When Ni8ZnGe2 (C2/m) is calculated with r2SCAN, the Ni 3d orbital occupancy per atom is 8.9, the occupied Ni 3d band center relative to the Fermi level is -1.89 eV, the Zn 3d orbital occupancy per atom is 10, the occupied Zn 3d band center relative to the Fermi level is -7.29 eV, the Ge 4s orbital occupancy per atom is 1.5 and the occupied Ge 4s band center relative to the Fermi level is -9.95 eV. When ZnBrF (P21/c) is calculated with r2SCAN+rVV10, the energy above the ground-state hull is 98 meV atom⁻¹, the energy of cohesion is 3.07 eV/atom and the mass per unit volume is 3.86 g cm⁻³.